{"formula": "interstitial Cs solute atom in organically modified silicate glass (SiCOH) with two methyl groups to every three Si", "case": "Fermi level at mid-gap", "xc": "DFT (r2SCAN)", "remark": "not checked against measurements; the glass is a bond-switching model", "most stable charge state [e]": 1}
{"formula": "Cu interstitial in amorphous SiBCN with an H content of 8%", "case": "Fermi level at mid-gap", "xc": "HSE06 on r2SCAN geometries", "remark": "not checked against measurements; the glass is a bond-switching model; no lower charge was tried; the guest binds to a flaw of the glass in some cells", "most stable charge state [e]": -1}
{"formula": "an extra Ag atom in hydrogenated amorphous silicon, with 10% H", "case": "Fermi level at mid-gap", "xc": "PBEsol on r2SCAN geometries", "remark": "not checked against measurements; a learned potential made the glass; no lower charge was tried", "most stable charge state [e]": -1}
{"formula": "extra Ga atom in ordinary-density amorphous SiO2 built by bond switching", "case": "Fermi level at mid-gap", "xc": "r2SCAN+rVV10 on r2SCAN geometries", "remark": "not checked against measurements; the glass is a bond-switching model", "most stable charge state [e]": 1}
{"formula": "Ir interstitial in a-SiO2", "case": "Fermi level at mid-gap", "xc": "r2SCAN+rVV10 on r2SCAN geometries", "remark": "not checked against measurements; a learned potential made the glass", "most stable charge state [e]": 0.00}
{"formula": "extra Ru atom in OSG (SiCOH) in which one quarter of the bridges are CH2", "case": "Fermi level at mid-gap", "xc": "DFT (r2SCAN)", "remark": "not checked against measurements; the glass is a bond-switching model", "most stable charge state [e]": 0.00}
{"formula": "extra Zn atom in phosphosilicate glass with one P to eight Si", "case": "Fermi level at mid-gap", "xc": "DD-PBE0 on r2SCAN geometries", "remark": "not checked against measurements; the glass is a bond-switching model; no lower charge was tried", "most stable charge state [e]": 2}
{"formula": "one Cd interstitial in FSG (SiOF) with 7% F", "case": "Fermi level at mid-gap", "xc": "DD-PBE0 on r2SCAN geometries", "remark": "not checked against measurements; the glass is a bond-switching model; no lower charge was tried", "most stable charge state [e]": 1}
{"formula": "GaAs", "sg": "F-43m", "case": "Si on Ga's site at the Ga core of the 30° Shockley partial, Burgers vector 1/6⟨112⟩, line along ⟨110⟩, glide plane (111), core structure: glide set, with its core atoms paired along the line, one defect per 16.0 Å of line", "xc": "HSE06 on r2SCAN geometries", "remark": "not checked against measurements", "most stable charge state (at the core, Fermi level at mid-gap) [e]": 1, "most stable charge state (in the bulk, Fermi level at mid-gap) [e]": 1}
{"formula": "interstitial Tl solute atom in organically modified silicate glass (SiCOH) with two methyl groups to every three Si", "case": "Fermi level at mid-gap", "xc": "DFT (r2SCAN)", "remark": "not checked against measurements; the glass is a bond-switching model", "most stable charge state [e]": 1}
{"formula": "interstitial Na solute atom in organically modified silicate glass (SiCOH) with two methyl groups to every three Si", "case": "Fermi level at mid-gap", "xc": "r2SCAN+rVV10 on r2SCAN geometries", "remark": "not checked against measurements; the glass is a bond-switching model", "most stable charge state [e]": 1}
{"formula": "extra Mg atom in OSG (SiCOH) in which one quarter of the bridges are CH2", "case": "Fermi level at mid-gap", "xc": "DD-PBE0 on r2SCAN geometries", "remark": "not checked against measurements; the glass is a bond-switching model; no lower charge was tried", "most stable charge state [e]": 2}
{"formula": "Na interstitial in a-WO3", "case": "Fermi level at mid-gap", "xc": "r2SCAN+rVV10 on r2SCAN geometries", "remark": "not checked against measurements; a learned potential made the glass", "most stable charge state [e]": 1}
{"formula": "extra Na atom in borophosphosilicate glass with 3 B and 2 P per 14 Si", "case": "Fermi level at mid-gap", "xc": "DFT (r2SCAN)", "remark": "not checked against measurements; the glass is a bond-switching model", "most stable charge state [e]": 1}
{"formula": "Al interstitial in a-Na2Si2O5", "case": "Fermi level at mid-gap", "xc": "HSE06 on r2SCAN geometries", "remark": "not checked against measurements; a learned potential made the glass", "most stable charge state [e]": 3}
{"formula": "interstitial Y atom in amorphous hydrogenated silicon nitride, a-SiN:H, containing 20 at.% H", "case": "Fermi level at mid-gap", "xc": "DFT (r2SCAN)", "remark": "not checked against measurements; the glass is a bond-switching model", "most stable charge state [e]": 1}
{"formula": "one Sn interstitial in FSG (SiOF) with 7% F", "case": "Fermi level at mid-gap", "xc": "PBEsol on r2SCAN geometries", "remark": "not checked against measurements; the glass is a bond-switching model", "most stable charge state [e]": 1}
{"formula": "Ru interstitial in a-TiO2", "case": "Fermi level at mid-gap", "xc": "r2SCAN+rVV10 on r2SCAN geometries", "remark": "not checked against measurements; a learned potential made the glass", "most stable charge state [e]": 4}
{"formula": "extra Mg atom in ordinary-density amorphous SiO2 built by bond switching", "case": "Fermi level at mid-gap", "xc": "r2SCAN+rVV10 on r2SCAN geometries", "remark": "not checked against measurements; the glass is a bond-switching model", "most stable charge state [e]": 2}
{"formula": "La interstitial in a-La2O3", "case": "Fermi level at mid-gap", "xc": "PBEsol on r2SCAN geometries", "remark": "not checked against measurements; a learned potential made the glass; this method may prefer other sites", "most stable charge state [e]": 3}
{"formula": "an extra Co atom in amorphous Al2O3", "case": "Fermi level at mid-gap", "xc": "DFT (r2SCAN)", "remark": "not checked against measurements; a learned potential made the glass", "most stable charge state [e]": 2}
{"formula": "Al interstitial in a-Nb2O5", "case": "Fermi level at mid-gap", "xc": "DFT (r2SCAN)", "remark": "not checked against measurements; a learned potential made the glass", "most stable charge state [e]": 3}
{"formula": "single Mg atom inserted into an amorphous SiCN:H network with 39 at.% H", "case": "Fermi level at mid-gap", "xc": "r2SCAN+rVV10 on r2SCAN geometries", "remark": "not checked against measurements; the glass is a bond-switching model; no lower charge was tried", "most stable charge state [e]": 0.00}
{"formula": "Ru interstitial in a-LaAlO3", "case": "Fermi level at mid-gap", "xc": "DFT (r2SCAN)", "remark": "not checked against measurements; a learned potential made the glass", "most stable charge state [e]": 2}
{"formula": "single Ru atom inserted into an amorphous SiCN:H network with 39 at.% H", "case": "Fermi level at mid-gap", "xc": "HSE06 on r2SCAN geometries", "remark": "not checked against measurements; the glass is a bond-switching model", "most stable charge state [e]": 0.00}
{"formula": "an extra Na atom in amorphous AlN", "case": "Fermi level at mid-gap", "xc": "DD-PBE0 on r2SCAN geometries", "remark": "not checked against measurements; a learned potential made the glass", "most stable charge state [e]": 1}
{"formula": "an extra Zn atom in amorphous AlN", "case": "Fermi level at mid-gap", "xc": "r2SCAN+rVV10 on r2SCAN geometries", "remark": "not checked against measurements; a learned potential made the glass; no lower charge was tried", "most stable charge state [e]": 0.00}
{"formula": "one Mo interstitial in FSG (SiOF) with 7% F", "case": "Fermi level at mid-gap", "xc": "DD-PBE0 on r2SCAN geometries", "remark": "not checked against measurements; the glass is a bond-switching model", "most stable charge state [e]": 1}
{"formula": "single Li atom inserted into an amorphous SiCN:H network with 39 at.% H", "case": "Fermi level at mid-gap", "xc": "DD-PBE0 on r2SCAN geometries", "remark": "not checked against measurements; the glass is a bond-switching model", "most stable charge state [e]": 1}
{"formula": "Na interstitial in a-Na2Si2O5", "case": "Fermi level at mid-gap", "xc": "PBEsol on r2SCAN geometries", "remark": "not checked against measurements; a learned potential made the glass", "most stable charge state [e]": 1}
{"formula": "interstitial sodium impurity in amorphous hydrogenated carbon (a-C:H, 36% H)", "case": "Fermi level at mid-gap", "xc": "HSE06 on r2SCAN geometries", "remark": "not checked against measurements; the glass is a bond-switching model", "most stable charge state [e]": 1}
{"formula": "Ca interstitial in a-Si4O5N2", "case": "Fermi level at mid-gap", "xc": "HSE06 on r2SCAN geometries", "remark": "not checked against measurements; a learned potential made the glass; no lower charge was tried", "most stable charge state [e]": 0.00}